Simulation summary

formula  space group  method  result
YSc2Ni  Immm  r2SCAN  reflectivity at 450 nm 48 %; reflectivity at 550 nm 46 %; reflectivity at 633 nm 48 %; reflectivity at 650 nm 49 %
CaSn₃  P4mm  r2SCAN  400–700 nm absorption cross section per volume of a sphere in water in the small-particle limit 9.6 μm²/μm³; 700–1350 nm absorption cross section per volume of a sphere in water in the small-particle limit 1.8 μm²/μm³
C₂₂H₃₄Co₂N₂O₂₀  P-1  r2SCAN+rVV10  avg. Bader vol. (N) 10.4 Å³; avg. Bader vol. (H) 3.5 Å³; avg. Bader vol. (Co) 9.8 Å³; avg. Bader vol. (C) 8.1 Å³; avg. Bader vol. (O) 16.8 Å³
ScTi4N5  Immm  r2SCAN  stiffness matrix element C11 533 GPa; stiffness matrix element C12 129 GPa; stiffness matrix element C13 169 GPa; stiffness matrix element C22 571 GPa; stiffness matrix element C23 133 GPa; stiffness matrix element C33 531 GPa
Ca₂PtZn₂  C2/c  r2SCAN  real part of the dielectric function at 633 nm -11; imaginary part of the dielectric function at 633 nm 11
KLuGeS₃  P2₁/m  r2SCAN+rVV10  heat of formation -1.51 eV/atom
CaPr₂B₁₀O₁₉  C2  r2SCAN shifted to the HSE06 gap  refractive index n (λ → ∞) 1.69; high-frequency dielectric constant ε∞ 2.85; n at 589 nm 1.70; optical birefringence (λ → ∞) 0.052; optical anisotropy Δn (589 nm) 0.055; V-number 71
LaRh2Bi2  P4/nmm  r2SCAN  spin contribution to the total magnetic moment with SOC 0.45 μB per formula unit
γ-Ag₂WO₄  -  r2SCAN  mean atomic volume 14.6 Å^3/atom
Na₂Li(NH₂)₃  P4₂/m  r2SCAN  Vzz(Li) 0.125 ×10²¹ V/m²; lithium electric field gradient (EFG) asymmetry parameter 0.08; Li quadrupolar coupling constant CQ (absolute value) 0.121 MHz; position of the highest-frequency peak in the lithium NQR spectrum 0.061 MHz
RbKPb₂Bi₂  Imm2  r2SCAN+rVV10  interband contribution to ε2 at 3 eV 3.3; interband contribution to ε2 at 5 eV 6.9
Ho(CO₃)(OH)  P2₁2₁2₁  r2SCAN  effective electron mass in the c direction 5.6 m_0; electron effective mass along a 6.3 m_0; electron effective mass along [010] 6.7 m_0
MgMnInO4  P4122  r2SCAN+U  maximum spin moment within an atomic sphere 3.39 μB; energy difference E_non-AM − EAM between the most stable non-altermagnetic and altermagnetic orders -3.7 meV per magnetic atom
CBr₃F  Pnma  r2SCAN+rVV10  mean atomic volume 25.2 Å^3/atom
Cs₂TlScF₆  Fm-3m  r2SCAN  energy above the convex hull 0.0 meV atom⁻¹; E_coh 4.62 eV/atom; density 5.08 g/cm3; formation energy E_f calculated with spin–orbit coupling (SOC) -3.323 eV/atom
Pt₄AgBi  F-43m  r2SCAN  bismuth 6p occupation number per atom 2.7; EF-referenced center of mass of the occupied Bi 6p partial DOS -4.70 eV